DFT results

crystal; symmetry; system; functional; remark; result
gas-phase reaction Sc(Me-amd)3 + H2O → Sc(OH)(Me-amd)2 + HMe-amd; -; Me-amd: N,N'-dimethylacetamidinato; PBE0-D3(BJ); not checked against measurements; "reaction enthalpy change, ΔH_rxn (298 K) 14.8 kJ mol⁻¹; reaction entropy change at 298 K, 1 bar 67 J/(mol K)"
amorphous oxide with a metal composition of In:Ga:Zn = 3:1:1; -; hydroxyl's O at interstitial H (charge +1); LAK with a full core hole on r²SCAN geometries; "such values missed their lab check; a learned potential made the glass; some sites include a lasting rearrangement of the glass"; "center of gravity of the O K-edge absorption spectrum between 528 and 548 eV (broadened by 1 eV, calibrated against the measured peak of ZnO, highest of 16 sites) 539.56 eV; 1σ width of the distribution of O K-edge spectral centroids over 16 absorbing sites 0.25 eV; O K-edge onset shift relative to the same atom without the defect, averaged over 16 sites 1.96 eV; shift in the O K-edge onset energy relative to the same atom in the defect-free structure, lowest value among 16 sites 1.02 eV; change in onset energy of an atom's O K-edge absorption on introducing the defect, highest of 16 sites 2.47 eV; standard deviation (1σ) of the O K-edge absorption onset shift over 16 sites 0.43 eV"
AlCl3 adsorption on the bare tetragonal-phase SrTiO3(001) slab, TiO2 termination; -; coverage 0.83 × 10¹⁴ cm⁻², molecular state; r²SCAN+rVV10; "not checked against measurements; partly dissociated, with a bond stretched by over 18%; the real surface's reconstruction is left out; counts from the monomer, though the vapour can be largely dimers"; energy of adsorption, negative when adsorption is favorable -4.03 eV
sapphire (alumina); -; La at the Al position (LaAl); DFT (r2SCAN); -; "number of unpaired electrons in the +1 charge state 1; number of unpaired electrons in the 0 charge state 0.0"
gaseous Mo(CO)(NH3); -; name: ammine(carbonyl)molybdenum; B2GP-PLYP-D3(BJ)//ωB97X-D3(BJ); not checked against measurements; "IE_v 5.57 eV; adiabatic IP 5.28 eV; VEA 0.46 eV; adiabatic electron affinity EA_ad 0.50 eV; E(neutral) − E(anion) at the anion's equilibrium geometry 0.49 eV"
FSG (SiOF) with 7 at.% F (modeled as Si36F8O68); -; one NH3 molecule, single-cell bottleneck, center-to-nearest-atom distance 2.26 Å in the pristine glass, closest approach 2.19 Å between H and O, evaluated at the transition state; r²SCAN+rVV10; "the glass is a bond-switching model; a lower path may be missing"; "harmonic wavenumber ν̃ of the highest-frequency guest mode in a rigid glass matrix 3600 cm⁻¹; 2nd largest harmonic wavenumber of the guest species with the host immobilized 3580 cm⁻¹; 3rd highest harmonic normal-mode frequency of the gas species with the glass network fixed 3450 cm⁻¹; rigid-host harmonic frequency ω of guest mode 4 (in descending order of frequency) 1650 cm⁻¹; rigid-host harmonic frequency ω of guest mode 5 (in descending order of frequency) 1630 cm⁻¹; rigid-host harmonic frequency ω of guest mode 6 (in descending order of frequency) 1120 cm⁻¹"
substitutional S at the Ni site 4.0 Å below the Ni/Si-terminated NiSi(111) surface; -; b < a < c setting; RPBE on rescaled rev-vdW-DF2 geometries; the same calculation in rev-vdW-DF2 missed its lab check on pure metals; substitution energy with S referenced to gas-phase H2S minus H2 and Ni to ferromagnetic bulk Ni 3.36 eV
wurtzite AlN doped with B (25% of all cation sites), with the dopants restricted to alternating c-planes; -; unstrained single-domain Al36B12N48 supercell; r²SCAN+rVV10; -; "e33 (clamped-ion) -0.48 C/m²; internal-strain contribution to the piezoelectric constant e33 1.99 C/m²; C33 at fixed internal atomic coordinates 547 GPa"
non-crystalline In-Zn oxide of metal composition In:Zn = 1:5; -; "O atom (bonded to 1 In and 3 Zn; 2.91 Å from the defect) at interstitial H (charge -1; as H on metal; nearest metals Zn at 1.6 Å, Zn at 1.7 Å, Zn at 2.4 Å, Zn at 2.6 Å and Zn at 3.1 Å)"; LAK on r²SCAN geometries; "such values missed their lab check; a learned potential made the glass; usually not the lowest form at this charge"; ¹⁷O quadrupole coupling constant (C_Q) -2.72 MHz
hydroxylated m-ZrO2(-111) with 4.5 bridging OH/nm²; -; bis(2,4-dimethylpentadienyl)ruthenium adsorbed, 1.33 nm² surface unit cell; rev-vdW-DF2//r²SCAN+rVV10; not checked against measurements; energy change on adsorption of the intact molecule (negative if bound) -0.87 eV
reaction Rh(Me-amd)* + O* → Rh* + CH3NC(CH3)(O)NCH3* on Rh(111); -; Me-amd: N,N'-dimethylacetamidinate; optB88-vdW//rev-vdW-DF2; this method puts whole depositions too far uphill; reaction energy E_rxn, non-interacting separate adsorbates 1.09 eV
clean W(110); -; "reaction MoF6 → MoF5* + F* at a full inhibitor layer of aniline (bound by aniline → C6H6N* + ½ H2; 2.0 per nm²), supercell area 1.48 nm², p_gas = 10 Pa"; transition-state theory on optB88-vdW//r²SCAN+rVV10; "not checked against measurements; an unconfirmed saddle; other bonds change too; with estimated vibrations"; log10(k_rev/s⁻¹) at 400 °C 5.6
free-standing (101) slab of polar orthorhombic (Pca21) HfO2 with 8 cation layers; -; polar axis ∥ c, 1×2 cell (73 Å²), OH⁻ adsorption on the (+) face and H⁺ adsorption on the (−) face, 3 each per cell; r²SCAN+rVV10; not checked against measurements; "out-of-plane distance between metal-ion layers 1 and 2, numbered from the positively poled face 1.723 Å; out-of-plane distance between metal-ion layers 2 and 3, numbered from the positively poled face 1.759 Å; out-of-plane distance between metal-ion layers 3 and 4, numbered from the positively poled face 1.799 Å; out-of-plane distance between metal-ion layers 4 and 5, numbered from the positively poled face 1.814 Å; out-of-plane distance between metal-ion layers 5 and 6, numbered from the positively poled face 1.793 Å; out-of-plane distance between metal-ion layers 6 and 7, numbered from the positively poled face 1.852 Å"
corundum-type gallium oxide; -; interstitial K atom (K_i); DFT (r2SCAN); -; Bader charge on K for defect charge state q = +1 0.68 e
InGaZnO4 (amorphous, quench rate = 3 K/ps); -; "Zn atom (bonded to 4 O; 3.96 Å from the defect) at an O vacancy (charge +2; the missing O was bonded to 1 In, 1 Ga and 2 Zn; nearest metals Zn at 1.8 Å, Zn at 1.8 Å, Ga at 2.7 Å, In at 3.0 Å and Zn at 3.0 Å)"; LAK on r²SCAN geometries; "such values missed their lab check; a learned potential made the glass; includes a lasting rearrangement of the glass"; ⁶⁷Zn quadrupolar coupling constant C_Q 23.2 MHz
amorphous Al2O3 layer between (110)-oriented molybdenum electrodes with an additional 6.2 oxygen atoms per square nanometre; -; "O atom (bonded to 2 Al at 1.70 to 1.85 Å and 1 Mg at 1.98 Å; bonded to the added Mg; 3.3 Å into the amorphous Al2O3 from the electrode's outer plane) at Mg on Al's site (2.5 Å into the amorphous Al2O3 from the electrode's outer plane) in a stack"; LAK ΔSCF on r²SCAN geometries; "atoms' shifts narrowly missed their lab check; one small model of the interface; the stack has a lower, rebuilt form"; XPS binding-energy shift of O 1s from the same atom's defect-free value -0.80 eV
amorphous oxide with a metal composition of In:Ga:Zn = 4:2:3; -; "In atom (neighbours O at 2.06, 2.16, 2.20, 2.22 and 2.34 Å; nearest metal Ga at 2.97 Å; 2.31 Å from the defect) at an O vacancy (charge +1; the missing O was bonded to 2 In and 2 Zn; nearest metals In at 1.9 Å, Zn at 2.2 Å, In at 2.3 Å, Zn at 2.6 Å and In at 3.4 Å)"; HSE06 on r²SCAN geometries; "a learned potential made the glass; this form is never the stable one in HSE06"; "local s spin magnetization inside the PAW sphere 0.043 electrons; p spin population ρ_p inside the atom's PAW sphere 0.038 electrons; atomic d spin population ρ_d within the PAW radius 0.009 electrons"
gaseous CoCl2(NH2)⁻; -; quartet, anion of: amidodichlorocobalt; ωB97X-D3(BJ); -; "Hirshfeld charge on Co 0.23 e; Hirshfeld charge on each Cl atom -0.46 e; sum of Hirshfeld atomic charges in the amido ligand -0.31 e; Hirshfeld spin on Co 2.66; per-atom Cl Hirshfeld spin population 0.08; sum of Hirshfeld atomic spin populations over the amido ligand 0.18"
gas-phase dissociative electron attachment e⁻ + SeMe(SH) → Se(SH)⁻ + CH3; -; -; CCSD(T)//ωB97X-D3(BJ); not checked against measurements; thermochemical reaction threshold ΔE(0 K) 0.40 eV
tantalum nitride; #189; bound F–vacancy pair, with the vacancy on the N site,, F adjacent to 5 Ta; RPBE on rescaled r²SCAN geometries; not checked against measurements; "E_b of interstitial F to the vacancy (no ZPE, E_b > 0 for attraction) 0.25 eV; vacancy trap binding energy for the fluorine interstitial (attraction positive, r2SCAN ZPVE included) 0.30 eV"
P63mc 4H-SiC with 1.56% substitution of Si by N (7.6×10²⁰ cm⁻³); -; neutral dopant in a periodic supercell, quasi-cubic site with 4 C neighbors, undoped r2SCAN lattice parameters, C_s site symmetry, without SOC; DFT (r2SCAN); "not checked against measurements; another form is close in energy, and other methods may prefer it"; "doping-induced valence band edge shift (aligned at the host cores) 0.090 eV; VBM spectral weight 77 %; N share of the VB edge 2.7 %; exchange splitting of the valence band maximum (minority minus majority spin) 0.085 eV; CBM energy of the doped crystal relative to the pristine CBM, after alignment at the host cores 0.012 eV; retained spectral weight at the conduction band minimum (CBM) 86 %"
clean Mo(110); -; "bis(cyclopentadienyl)dihydridomolybdenum adsorbed on a full inhibitor layer of acetic acid (bound by AcOH → C2H3O* + O* + ½ H2; 3.9 per nm²), supercell area 1.54 nm², p_gas = 10 Pa"; transition-state theory on rev-vdW-DF2//r²SCAN+rVV10; "not checked against measurements; with estimated vibrations"; log10(θ) at adsorption-desorption equilibrium for the intact molecule, 250 °C, reactions ignored -13.0
loss of H⁺ and H2O from the neutral complex [LaF3(H2O)5] to form [LaF3(OH)(H2O)3]⁻ in water; -; -; LC-ωPBE-D3(BJ)/SMD//B3LYP-D4 with no outer waters and a literature proton hydration energy; "the same calculation in ωB97M-V/SMD missed its lab check; the method's mean absolute error on like measurements is 4.1 log units"; pK_a at 25 °C 14.7
non-crystalline In-Ga oxide of metal composition In:Ga = 1:1; -; "O atom (bonded to 2 In and 1 Ga; 3.56 Å from the defect) at an O vacancy (charge +2; the missing O was bonded to 2 In and 1 Ga; nearest metals In at 2.2 Å, In at 2.4 Å, Ga at 2.8 Å, Ga at 3.1 Å and Ga at 3.4 Å)"; DFT (r2SCAN); "such values missed their lab check; a learned potential made the glass; includes a lasting rearrangement of the glass"; "¹⁷O quadrupole coupling constant (C_Q) 5.09 MHz; quadrupolar asymmetry parameter η_Q 0.40"
P42/nmc HfO2 containing 6.25 cation% Gd, 3.12 cation% Si and compensating vacancies on 1.56% of O sites; -; stress-free, Hf29Gd2SiO63 SQS supercell, one configuration; DFT (PBEsol); not checked against measurements; "shortest pseudocubic lattice parameter 5.070 Å; intermediate pseudocubic lattice constant 5.070 Å; longest pseudocubic axis 5.139 Å"
α-germanium telluride; -; Bi at the Te position (BiTe); r²SCAN+rVV10 with HSE06 band edges + a hydrogenic model with r²SCAN's band mass; "spin-orbit coupling matters here, and is left out; this method missed its lab check"; "trap level E_t − E_v (−/0) 0.00 eV; trap depth E_c − E_t (−/0) 0.72 eV"
clean Ru(0001); -; inhibitor layer of butylsilane (bound by SiH3(nBu) → SiC4H10* + H2), 1.57 nm² surface unit cell; r²SCAN+rVV10; "this method missed its lab check on layers' densities and losses; some protons have moved"; "reaction energy per additional molecule on increasing the coverage from 0 to 0.6 nm⁻² -2.83 eV; reaction energy per additional molecule on increasing the coverage from 0.6 to 1.3 nm⁻² -2.86 eV; reaction energy per additional molecule on increasing the coverage from 1.3 to 1.9 nm⁻² -2.89 eV; reaction energy per additional molecule on increasing the coverage from 1.9 to 2.5 nm⁻² -2.83 eV; reaction energy per additional molecule on increasing the coverage from 2.5 to 4.4 nm⁻² -2.35 eV; reaction energy per additional molecule on increasing the coverage from 4.4 to 5.1 nm⁻² -2.33 eV"
gas-phase oxidative addition of CH3OH to Ir(acac)(CO)2 to give IrH(CH3O)(acac)(CO)2; -; acac: acetylacetonate; ωB97X-D3(BJ); -; Hirshfeld charge of the iridium atom in the product 0.29 e
two-atom system of uncharged Ar and Cu in free space; -; state: lowest found, energy reference: free atoms; scalar-relativistic MP2; not checked against measurements; "pair potential V(r) at r = 1.8 Å 1.816 eV; pair potential V(r) at r = 2 Å 0.839 eV; pair potential V(r) at r = 2.2 Å 0.459 eV; pair potential V(r) at r = 2.4 Å 0.278 eV; pair potential V(r) at r = 2.6 Å 0.171 eV; pair potential V(r) at r = 2.8 Å 0.098 eV"
amorphous GeO2; -; reaction Ge-O + H2 → Ge-H + H-O of one molecule with one Ge-O bond, at one 1.75 Å bond picked as typical, with the attacked Ge bonded to 4 O, and the leaving O to 2 Ge at an angle of 132° to the bond; PBE0-D3(BJ) on r²SCAN+rVV10 geometries; a learned potential made the glass; "theoretical gamma-point energy gap of the simulation cell before exposure to the molecule 5.89 eV; theoretical Γ-point electronic gap of the cell in the initial state (molecule in place, not yet reacted) 5.89 eV"
dysprosium oxide; #206; interstitial F atom (F_i); r²SCAN with HSE06 band edges + a polaron self-interaction correction; "a lower state may be missing; such peaks were too low in GaN"; PL peak position for radiative electron capture by the 0 charge state 3.34 eV
amorphous oxide with a metal composition of In:Ga:Zn = 1:3:6; -; "Zn atom (bonded to 4 O; to 5 O without the defect; 2.53 Å from the defect) at an O vacancy (charge 0; the missing O was bonded to 2 Ga and 2 Zn; nearest metals Ga at 1.4 Å, Ga at 1.6 Å, Zn at 2.1 Å, Zn at 2.5 Å and Zn at 3.3 Å)"; LAK on r²SCAN geometries; "such values missed their lab check; a learned potential made the glass"; ⁶⁷Zn quadrupolar coupling constant C_Q 39.6 MHz